Q: What does r2SCAN+rVV10 give for In2Nb3Se4S2 in P-6m2?
A: The ΔEf is -0.94 eV per atom.

Task: estimate the r2SCAN+rVV10 result for AuSn5Se4 in I4/mmm.
Answer: bulk elastic modulus 58 GPa

Q: What does AMSET without the carriers' screening of phonons (r2SCAN's bands fitted to HSE06's, with spin-orbit coupling) give for Ag2BeGeSe4 in I-4?
A: The electron mobility at 600 K (AMSET) is 168 cm² V⁻¹ s⁻¹, the peak n-type thermoelectric power factor S²σ at 600 K from AMSET is 5.5 μW/(cm K²), the AMSET thermopower at n = 10¹⁹ cm⁻³ and T = 600 K is -174 μV K⁻¹, the maximum figure of merit zT under electron doping at 600 K using an assumed lattice thermal conductivity is 0.27, the μe (AMSET, 600 K, second-best axis) is 158 cm² V⁻¹ s⁻¹ and the inverse electron lifetime due to polar phonons in the impurity-free crystal at 600 K is 51.1 per ps.

Task: estimate the r2SCAN+rVV10 result for RbCdInAs2 in P3m1 (without spin polarization).
Answer: calculated bandgap 0.00 eV

Task: estimate the DFT-r2SCAN result for alpha-WB(112) in I4_1/amd.
Answer: E_vac − EF 4.78 eV

Task: estimate the isotropic Eliashberg theory in r2SCAN result for TbPt2Sn in P6_3/mmc.
Answer: superconducting critical temperature Tc from the isotropic Eliashberg equations 0.0 K

Q: What does DFT-r2SCAN give for the (113) surface of ScNi4P3 in P4/mmm (no spin)?
A: The E_vac − EF is 4.25 eV.

Task: estimate the DFT-PBEsol result for YAgTe2 in P-42_1m (temperature: 300).
Answer: c-axis lattice thermal conductivity at room temperature (BTE, PBEsol) 1.25 W/m·K

Task: estimate the r2SCAN+rVV10 result for BiAlSeCl4 in I-4.
Answer: net spin moment 0.00 μB per atom

Task: estimate the r2SCAN+U result for Ag2CrO2 in P-3m1.
Answer: net spin moment 0.57 μB per atom

Task: estimate the Boltzmann equation in r2SCAN, with Sc's mass set to 164.9 result for Sc6NpO12 in R-3 (temperature: 300, grain: 50, mass of: Sc, mass: 164.9).
Answer: mean relative phonon linewidth at room temperature (BTE, r2SCAN, one element's mass changed) 2.34 %, share of κ_lat due to interband phonon tunnelling at room temperature (r2SCAN, Boltzmann equation, mass substitution on one element) 10.06 %, four-phonon contribution to the total scattering rate of heat-carrying phonons at room temperature with one element's mass modified (BTE, r2SCAN) 4.9 % and κ-weighted median phonon MFP at room temperature with mass substitution on one element (Boltzmann transport, r2SCAN meta-GGA) 63.2 nm

Task: estimate the HSE06+D3 result for Al2S3 in P-3m1.
Answer: calculated bandgap 1.79 eV
In the lab, Al2S3 (α, P61) shows a band gap of 4.1 eV (300 K).

Q: What does rev-vdW-DF2 give for GeAs3Se6 in R3?
A: The net spin moment is 0.00 μB per atom.

Q: What does DFT-r2SCAN give for Ti3NiZn2 in P4mm (remark: the magnetic order is undecided)?
A: The net spin moment is 0.00 μB per atom.

Task: estimate the DFT-r2SCAN result for Ba4SrHf5O15 in R-3m.
Answer: volumetric mass density 8.13 g/cm3, E_compound − E_competing phases 9 meV atom⁻¹ and cohesion energy 7.02 eV per atom

Q: What does Boltzmann equation in the hybrid HSE06 give for CaVSi2O6 in C2/c?
A: The relative coherence contribution to the lattice thermal conductivity at room temperature (BTE, HSE06) is 7.68 % and the mean relative phonon linewidth at room temperature (HSE06) is 1.3 %.